| Compound | Case | Functional | Remark | Result |
|---|---|---|---|---|
| P on Al sites at the coincidence-matched interface of Si-terminated 3C-SiC(111) with Al3Sc(111) | one solute atom per 1.16 nm², with SiC strained 4.1% and 4.1% to fit a 4:13 surface-cell match at 13.9° rotation | DFT (PBEsol) | not checked against measurements; an idealized interface, with no sites tried inside the SiC | energy change on moving the solute from a substitutional site in bulk Al3Sc to the most stable segregation site -0.81 eV |
| Co at an Al site of the [1-10] Σ3 (112) symmetric tilt grain boundary in ordered L1_2 Al3Sc | one solute per 1.64 nm² of boundary area | RPBE | not checked against measurements | energy change on moving the solute from a substitutional site in bulk Al3Sc to the most stable segregation site -0.24 eV |
| atom of ruthenium replacing scandium at the coincidence interface joining the (111) face of Al3Sc to the (0001) face of titanium | on the Sc site 1.3 Å from the interface, 1 solute atom per 0.87 nm², 1:4 surface cell match, 0° rotation, Ti strained by -1.6% and -1.6% | DFT (r2SCAN) | not checked against measurements; an idealized interface, with no sites tried inside the Ti | impurity segregation energy with respect to a substitutional lattice site in bulk Al3Sc (negative if bound) -1.51 eV |